DFT results

At the r²SCAN level, WMoN2 [P3m1] shows a density of states within about 0.2 eV of the Fermi level of 0.614 states/eV per atom.
At the r²SCAN level, In2BSb3 [No. 44] (uniaxially strained by +2.4% along [001], zero transverse strain) shows a density of states within about 0.2 eV of the Fermi level of 0.046 states/eV per atom, an energy relative to the unstrained cell of 4.463 meV/atom and a uniaxial stress, positive in tension of 2.119 GPa.